Calculated properties

GaAl3P2Bi2 (space group R3m), (0001) in-plane biaxial strain of +1.5%; MACE-MPA-0 (machine-learned potential); softest optical mode frequency at q = 0 (negative if unstable) 35.58 cm⁻¹
BeRbK3Sb2 (space group R3m); DFT-r2SCAN; softest optical mode frequency at q = 0 (negative if unstable) 29.14 cm⁻¹; ⟨ε∞⟩ 4.401; static refractive index n(0) averaged over directions 2.098
NiCu5Pt2 (space group I4/mmm), (100) in-plane biaxial strain of -1%; PET-OMAD-S (machine-learned potential); softest optical mode frequency at q = 0 (negative if unstable) 63.00 cm⁻¹
Sc3Ni2Zn (space group P4/mmm); MACE-MPA-0 (machine-learned potential); softest optical mode frequency at q = 0 (negative if unstable) 82.55 cm⁻¹
PtLaAs (space group I41md), (110) in-plane biaxial strain of -1.5%; DFT-r2SCAN; softest optical mode frequency at q = 0 (negative if unstable) 33.14 cm⁻¹
Hg4CdSe5 (space group I-4m2); DFT-PBEsol; softest optical mode frequency at q = 0 (negative if unstable) 19.60 cm⁻¹; average κL at room temperature 1.012 W/m-K; κl,avg (300 K, no isotope scattering) 1.015 W/m-K
In2BNP2 (space group Cm), -2.25% [001] uniaxial strain, lateral dimensions fixed; DFT-r2SCAN; softest optical mode frequency at q = 0 (negative if unstable) 76.93 cm⁻¹
HgZn4Te5 (space group R3m), at 1 GPa; Stillinger-Weber (force field); softest optical mode frequency at q = 0 (negative if unstable) 27.23 cm⁻¹